DFT results

Cl6 Cs1 Pb1 Rb3 in R-3c, no. 167; DFT (PBE); enthalpy of mixing ΔH_mix from the R-3c end members Cs4PbCl6 and Rb4PbCl6: 10.08 meV atom⁻¹